DFT results

compound & space group & system & functional & remark & unit-cell edge length a [Å] & unit-cell edge length c [Å] & average bond length at the dopant site (10 nearest neighbors) [Å] & volumetric strain based on volume per atom [%] \\
\hline
ScNi6Si6 & P6/mmm & Pt substituting for Ni, 5.56% Pt & r2SCAN & doubtful: the cells may differ in a second way, such as a distortion that only some of them made, so their differences needn't come from the stated change & 4.923 & 7.563 & 2.548 & 1.686 \\